Calculated properties

Zn$_3$CdS$_2$Te$_2$ (Cmm2) | SevenNet-0 (machine-learned potential) | formation energy: -0.6 eV per atom
ZrPI (P3m1) | PET-MAD-S 1.6+D3(BJ) (machine-learned potential) | formation energy: -1.1 eV per atom
YLuZr2O7 (Imma) | DFT-PBE (remark: doubtful: it includes the strain energy of another functional's geometry) | formation energy: -3.4 eV per atom
TiTa$_2$HfSi$_4$ (Pmm2) | DFT (LDA) | formation energy: -0.4 eV per atom
Sc$_2$LaN$_3$ (P$\bar{3}$m1) | MACE-MPA-0 (machine-learned potential) | formation energy: -1.6 eV per atom
GeSnO$_4$ (P$\bar{4}$m2) | DFT-PBE | formation energy: -1.2 eV per atom
MgZn (R-3m) | DFT-PBEsol (remark: doubtful: it includes the strain energy of another functional's geometry) | formation energy: 0.0 eV per atom; vs measured: MgZn (phase not stated): formation enthalpy = -4 kcal/mol (298 K)
BiPTe$_2$ (P3m1) | r2SCAN+rVV10 | formation energy: 0.0 eV per atom